{"formula": "triclinic cobalt gold fluoride (CoAuF6)", "sg": "P-1", "case": "(111) face, F (out of CoAuF2) termination above a half-occupied layer of F, a half-occupied layer of F, CoAuF (out of CoAuF2) and 2 F", "xc": "r2SCAN+U+rVV10", "E_surf [J/m^2]": 0.41}